First-principles data

Li2MgGeCl6 (No. 146) | HSE | calculated VBM–CBM gap: 4.89 eV
CaAg4Al (No. 65) | r²SCAN | stiffness coefficient c44: 24.1 GPa | stiffness coefficient c55: 31.4 GPa | stiffness coefficient c66: 28.4 GPa
RhPt2Zn4 (I4/mmm) | r²SCAN | rhodium 4d density of states at the Fermi energy per eV per rhodium atom: 0.21 | platinum 5d density of states at the Fermi energy per eV per platinum atom: 0.20 | zinc 3d density of states at the Fermi energy per eV per zinc atom: 0.009
Zr3Mn (No. 123) | r²SCAN | width of the hyperbolic frequency range: 0.00 eV | average imaginary part of the interband relative permittivity (800–2500 nm): 50
HfZr3Al8 (No. 160) | r²SCAN | stiffness coefficient c11: 262 GPa | stiffness coefficient c12: 52.2 GPa | stiffness coefficient c13: 56.1 GPa | stiffness coefficient c33: 260 GPa | stiffness coefficient c44: 108 GPa | stiffness coefficient c14: 4.9 GPa
BiMn2ScO6 (R3) | r2SCAN+U | ΔHf: -2.28 eV per atom
CaMnCuC (No. 129) | r²SCAN | shortest Mn–C distance: 2.00 Å | Cu–Cu nearest-neighbor distance: 2.41 Å | shortest Ca–C distance: 2.86 Å
Mg3Zr2TiN6 (No. 12) | r²SCAN | band gap pressure coefficient: -4.6 meV/GPa | calculated band gap volume deformation potential: 0.90 eV | calculated logarithmic volume derivative of the minimum direct bandgap: -0.10 eV | B: 194 GPa
KEuFeH6 (F-43m) | HSE | calculated VBM–CBM gap: 2.07 eV
BiSe2 (No. 12) | r2SCAN + spin-orbit coupling | spin splitting of the valence band: 0.00 meV | spin-splitting parameter α of the valence band: 0.00 eV Å | conduction-electron spin splitting: 0.00 meV | spin-splitting coefficient αCB: 0.00 eV Å
CsRb3Au6S5 (No. 157) | r2SCAN+rVV10 | shortest Au–S distance: 2.32 Å | shortest Rb–S distance: 3.33 Å | shortest Cs–S distance: 3.55 Å
Pd8Al (I4/mmm) | r²SCAN | CIE L*: 85 | CIE 1976 a* coordinate: 1 | colour coordinate b*: 4 | chroma C*: 4
YScGa6 (No. 187) | r²SCAN | unscreened Drude plasma frequency ħω_p: 4.55 eV | minimum Drude plasma frequency over polarization directions: 3.69 eV | energy of the lowest plasmon mode: 14.33 eV | LSPR quality factor −ε′/ε″ (λ = 633 nm): 0.04 | solar absorptivity of the opaque material: 34 % | daylight transmission at 10 nm thickness: 11 %
NiIBr (No. 186) | r2SCAN+U+rVV10 | electron density-of-states effective mass: 14 mₑ | effective density of states at the conduction band edge at 300 K: 1.3e+21 cm⁻³ | ΔE to next CB (same spin): 0.19 eV | hole effective mass mp*: 1.3 mₑ | hole DOS effective mass: 3.2 mₑ | NV (300 K): 1.4e+20 cm⁻³
Tl3PrY2Te6 (No. 12) | r2SCAN+rVV10 | shortest Y–Te distance: 3.09 Å | shortest Pr–Te distance: 3.18 Å | shortest Tl–Te distance: 3.39 Å
Mg2TiGeN4 (No. 31) | r²SCAN | me*[100]: 0.83 mₑ | me* along c: 1.5 mₑ | b-axis electron effective mass: 3.0 mₑ
Mg2NiZn2 (No. 15) | r²SCAN | stiffness coefficient c44: 21.1 GPa | stiffness coefficient c55: 41.9 GPa | stiffness coefficient c66: 44.2 GPa | stiffness coefficient c15: -10.6 GPa | stiffness coefficient c25: 2.3 GPa | stiffness coefficient c35: -17.7 GPa
C12H8CuN6O7 (C2/c) | r2SCAN+rVV10 shifted to the HSE06 gap | absorption threshold for vertical transitions at α = 1 μm⁻¹: 4.19 eV | calculated onset energy in excess of the band gap Eg: 0.35 eV | absorption threshold for vertical transitions at α = 10 μm⁻¹: 4.22 eV | α_direct at λ = 589 nm: 0.00 per μm | ideal solar cell efficiency η (thickness L = 0.5 μm, direct absorption): 0.0 %
Ta4CoZn (No. 124) | r²SCAN | Co–Co nearest-neighbor distance: 2.49 Å | Zn–Zn nearest-neighbor distance: 2.49 Å | shortest Ta–Co distance: 2.57 Å
LiCdPS4 (No. 82) | r²SCAN | cell volume per atom: 23.6 Å3/atom
C14H12N2O4Pb (P-1) | r2SCAN+rVV10 shifted to the HSE06 gap | index of refraction at 589 nm along a principal axis tilted 7° from a: 1.63 | n(589 nm) at 28° from c: 2.06 | real part of the refractive index at 589 nm with the electric field 18° off the b axis: 2.08
MnCr2O8 (P-3) | GW (G₀W₀@r2SCAN) | calculated VBM–CBM gap: 2.78 eV
Ca2IrAgN (No. 123) | r²SCAN | calcium 3d density of states at the Fermi energy per eV per calcium atom: 0.34 | iridium 5d density of states at the Fermi energy per eV per iridium atom: 0.38 | silver 4d density of states at the Fermi energy per eV per silver atom: 0.021 | nitrogen 2p density of states at the Fermi energy per eV per nitrogen atom: 0.21
KYSnBr6 (P-31c) | r2SCAN+rVV10 | electron density-of-states effective mass: 12 mₑ | effective density of states at the conduction band edge at 300 K: 1e+21 cm⁻³ | energy separation between the two lowest conduction bands: 0.00 eV | hole effective mass mp*: 11 mₑ | hole DOS effective mass: 15 mₑ | NV (300 K): 1.5e+21 cm⁻³
ScRu2IrC (No. 123) | r²SCAN | ΔHf: -0.38 eV per atom
LiNiNpS3 (No. 11) | r²SCAN | D(EF): 0.37 per eV per atom
KIn3Cl6 (No. 14) | r2SCAN+rVV10 shifted to the HSE06 gap | long-wavelength refractive index: 1.93 | clamped-ion dielectric permittivity ε(∞): 3.74 | n at 589 nm: 2.00 | zero-frequency electronic birefringence Δn(0): 0.019 | birefringence (λ = 589 nm): 0.029 | νd: 18
CuAu3Zn2 (No. 65) | r²SCAN | average imaginary part of the interband relative permittivity (800–2500 nm): 15
HoAsS (No. 62) | r²SCAN | ε2 at 3 eV excluding the intraband (Drude) term: 6.4 | ε2 at 5 eV excluding the intraband (Drude) term: 10
HfTeSe (No. 12) | r2SCAN+rVV10 shifted to the HSE06 gap | real part of the refractive index for E ∥ b at 589 nm: 4.19 | refractive index at 589 nm normal to the bc plane: 3.19 | index of refraction for c-polarized light (589 nm): 4.91
Cu2Au3Zn4 (No. 12) | r²SCAN | D(EF): 0.28 per eV per atom
Lu(IO3)F2 (No. 5) | r2SCAN shifted to the HSE06 gap | long-wavelength refractive index: 1.90 | clamped-ion dielectric permittivity ε(∞): 3.61 | n at 589 nm: 1.93 | zero-frequency electronic birefringence Δn(0): 0.122 | birefringence (λ = 589 nm): 0.131 | νd: 38